Computed values

Q: What does WC give for CoFeTiGe (F-43m)?
A: The density of states within about 0.2 eV of the Fermi level is 0.526 states/eV per atom, the mean Fermi velocity is 2.140 10⁵ m/s, the spin polarisation near the Fermi level is 97.23 % and the largest spin moment on one atom is 0.636 μB.

Q: What does r²SCAN give for Ga2La (P6/mmm) (under uniaxial strain of -2% in the [1-100] direction)?
A: The mean transverse strain is 0.441 %.